Calculated properties

HSE06 predicts that Sr₃ZrTi₂O₉ (Cmmm) (under 6 GPa pressure) has a calculated VBM–CBM gap of 3.70 eV. LDA predicts that A15 Cr₃Os (remark: doubtful: it includes the strain energy of another functional's geometry) has a formation energy from the elements of 0.04 eV/atom.